DFT (r2SCAN) gives a (001) slab of wilkmanite (Ni3Se4) (5.3 Å thick layer) a mean nearest-neighbour distance of 2.224 angstrom, a separation of the film's two opposite outermost atomic planes of 4.458 angstrom and a minimum distance between any two atoms of 2.191 angstrom.
DFT-PBEsol gives the (010) surface of TaNb (Cmmm) (13.9 Å film) a mean nearest-neighbour distance of 2.783 angstrom, a separation of the film's two opposite outermost atomic planes of 11.44 angstrom and a minimum distance between any two atoms of 2.757 angstrom.
DFT-PBEsol gives the (110) surface of RuCoZnGe (F-43m) (8.2 Å film) a mean nearest-neighbour distance of 2.471 angstrom, a separation of the film's two opposite outermost atomic planes of 6.744 angstrom and a minimum distance between any two atoms of 2.410 angstrom.
DFT-PBE predicts that the (110) V2CN surface (P4/mmm, no. 123) (10.3 Å thick layer) has a mean nearest-neighbour distance of 2.008 angstrom, a separation of the film's two opposite outermost atomic planes of 8.500 angstrom and a minimum distance between any two atoms of 1.915 angstrom.
DFT-PBEsol gives a sheet of Sb3Ga3Se6TeS2 a mean nearest-neighbour distance of 2.635 angstrom, a geometric thickness (center to center of the outermost atoms) of 6.707 angstrom, a unit cell dimension a of 6.650 angstrom, an average distance from Te to its 3 nearest neighbors of 2.946 angstrom and an average distance from S to its 3 nearest neighbors of 2.624 angstrom.
DFT (LDA) predicts that the (11-20) ScCdInO4 surface (R3m, no. 160) (3.4 Å thick layer) has a mean nearest-neighbour distance of 2.020 angstrom, a separation of the film's two opposite outermost atomic planes of 2.546 angstrom and a minimum distance between any two atoms of 1.920 angstrom.
DFT-PBEsol predicts that the (010) Ti2SO surface (Imm2, no. 44) (12.2 Å thick layer) (remark: doubtful: the cells may differ in a second way, such as a distortion that only some of them made, so their differences needn't come from the stated change) has a mean nearest-neighbour distance of 2.103 angstrom, a separation of the film's two opposite outermost atomic planes of 10.66 angstrom and a minimum distance between any two atoms of 1.977 angstrom.
DFT-PBE predicts that the (100) matlockite-type BaFCl surface (P4/nmm, no. 129) (8.9 Å thick layer) has a mean nearest-neighbour distance of 2.774 angstrom, a separation of the film's two opposite outermost atomic planes of 6.715 angstrom and a minimum distance between any two atoms of 2.557 angstrom.
DFT (r2SCAN) gives the (001) surface of Ti2NbN3 (I4/mmm) (12.8 Å film) a mean nearest-neighbour distance of 2.087 angstrom, a separation of the film's two opposite outermost atomic planes of 10.89 angstrom and a minimum distance between any two atoms of 2.007 angstrom.
DFT-PBEsol predicts that the (001) CoPtGeSi surface (P2_1, no. 4) (11.0 Å thick layer) has a mean nearest-neighbour distance of 2.359 angstrom, a separation of the film's two opposite outermost atomic planes of 9.063 angstrom and a minimum distance between any two atoms of 2.304 angstrom.
DFT (r2SCAN) gives the (010) surface of YScInN3 (Imm2) (7.1 Å film) a mean nearest-neighbour distance of 2.293 angstrom, a separation of the film's two opposite outermost atomic planes of 4.707 angstrom and a minimum distance between any two atoms of 2.239 angstrom.
DFT-PBEsol gives the (110) surface of MoGeSi (I4mm) (11.5 Å film) a mean nearest-neighbour distance of 2.567 angstrom, a separation of the film's two opposite outermost atomic planes of 9.378 angstrom and a minimum distance between any two atoms of 2.498 angstrom.
DFT-PBEsol predicts that the (0001) Ni2In3 surface (P-3m1, no. 164) (5.3 Å thick layer) has a mean nearest-neighbour distance of 2.653 angstrom, a separation of the film's two opposite outermost atomic planes of 3.696 angstrom and a minimum distance between any two atoms of 2.643 angstrom.
DFT-PBEsol gives the (100) WPtNi surface (Imm2, no. 44) (6.8 Å thick layer) a mean nearest-neighbour distance of 2.536 angstrom, a separation of the film's two opposite outermost atomic planes of 5.314 angstrom and a minimum distance between any two atoms of 2.485 angstrom.
DFT (r2SCAN) predicts that the (110) tetragonal AgGaS2 surface (10.0 Å thick layer) has a mean nearest-neighbour distance of 2.307 angstrom, a separation of the film's two opposite outermost atomic planes of 9.225 angstrom and a minimum distance between any two atoms of 2.160 angstrom.
DFT-PBE gives the (110) TaTiAl8 surface (P2/m, no. 10) (7.6 Å thick layer) a mean nearest-neighbour distance of 2.688 angstrom, a separation of the film's two opposite outermost atomic planes of 6.459 angstrom and a minimum distance between any two atoms of 2.635 angstrom.
DFT (LDA) gives the (10-10) wurtzite CdO surface (P6_3mc, no. 186) (9.3 Å thick layer) a mean nearest-neighbour distance of 2.097 angstrom, a separation of the film's two opposite outermost atomic planes of 7.315 angstrom and a minimum distance between any two atoms of 2.056 angstrom.
DFT-PBEsol predicts that the (11-20) CoCuSbAs surface (P3m1, no. 156) (7.6 Å thick layer) has a mean nearest-neighbour distance of 2.364 angstrom, a separation of the film's two opposite outermost atomic planes of 6.413 angstrom and a minimum distance between any two atoms of 2.260 angstrom.
DFT-PBE gives the (010) InGa2AlP4 surface (Cm, no. 8) (5.9 Å thick layer) a mean nearest-neighbour distance of 2.382 angstrom, a separation of the film's two opposite outermost atomic planes of 4.577 angstrom and a minimum distance between any two atoms of 2.332 angstrom.
PBE+D3(BJ) gives a sheet of BiNbC2 (R3m, no. 160) (number of layers: 2) a mean nearest-neighbour distance of 2.117 angstrom, a geometric thickness (center to center of the outermost atoms) of 10.86 angstrom and an average layer spacing d_avg of 7.188 angstrom.
DFT-PBEsol gives a (0001) film of TaMo4 (about 14 Å thick ({111} on the underlying cubic axes), with Nb for the outermost Mo) a mean nearest-neighbour distance of 2.647 angstrom, a geometric thickness (center to center of the outermost atoms) of 12.37 angstrom and a nearest-neighbor distance between a substituted site and the rest of the film of 2.577 angstrom.
DFT-PBE gives a sheet of Sn2Ge2H (bromine replacing the outermost hydrogen) a mean nearest-neighbour distance of 2.548 angstrom, a geometric thickness (center to center of the outermost atoms) of 16.49 angstrom and a nearest-neighbor distance between a substituted site and the rest of the film of 2.505 angstrom.
DFT-PBEsol gives the (110) surface of WNi (P4/mmm) (9.4 Å film) a mean nearest-neighbour distance of 2.548 angstrom, a separation of the film's two opposite outermost atomic planes of 7.364 angstrom and a minimum distance between any two atoms of 2.492 angstrom.
PBE+D3(BJ) predicts that a sheet of CdGeI6 (P312, no. 149) (number of layers: 4) has a mean nearest-neighbour distance of 2.811 angstrom, a geometric thickness (center to center of the outermost atoms) of 23.83 angstrom and an average layer spacing d_avg of 6.832 angstrom.
DFT-PBE gives the (100) Na5Cl3I2 surface (C2/m, no. 12) (12.3 Å thick layer) a mean nearest-neighbour distance of 2.779 angstrom, a separation of the film's two opposite outermost atomic planes of 12.12 angstrom and a minimum distance between any two atoms of 2.598 angstrom.
DFT-PBE predicts that the (010) surface of HfZrNiP (P21/m) (5.4 Å film) has a mean nearest-neighbour distance of 2.458 angstrom, a separation of the film's two opposite outermost atomic planes of 3.790 angstrom and a minimum distance between any two atoms of 2.325 angstrom.
DFT-PBE gives the (0001) hexagonal close-packed Lu surface (16.4 Å thick layer) a mean nearest-neighbour distance of 3.384 angstrom, a separation of the film's two opposite outermost atomic planes of 13.65 angstrom and a minimum distance between any two atoms of 3.371 angstrom.
DFT-PBEsol predicts that the (100) Sn2CGe surface (Pmn2_1, no. 31) (7.8 Å thick layer) has a mean nearest-neighbour distance of 2.266 angstrom, a separation of the film's two opposite outermost atomic planes of 6.994 angstrom and a minimum distance between any two atoms of 2.096 angstrom.
DFT-PBE predicts that the (001) B1 TaC surface (4.5 Å thick layer) has a mean nearest-neighbour distance of 2.160 angstrom, a separation of the film's two opposite outermost atomic planes of 2.284 angstrom and a minimum distance between any two atoms of 2.160 angstrom.
rev-vdW-DF2 gives a sheet of Mn2P2As3Cl3 (P31m, no. 157) (number of layers: 2) a mean nearest-neighbour distance of 2.409 angstrom, a geometric thickness (center to center of the outermost atoms) of 9.503 angstrom and an average layer spacing d_avg of 5.430 angstrom.
DFT-PBE gives a (001) film of MnB (around 8 angstroms thick, outermost manganese swapped out for chromium) a mean nearest-neighbour distance of 1.935 angstrom, a geometric thickness (center to center of the outermost atoms) of 6.980 angstrom and a nearest-neighbor distance between a substituted site and the rest of the film of 2.103 angstrom.
DFT-PBE gives the (110) CsCl-type LiAg surface (11.2 Å thick layer) a mean nearest-neighbour distance of 2.708 angstrom, a separation of the film's two opposite outermost atomic planes of 9.271 angstrom and a minimum distance between any two atoms of 2.645 angstrom.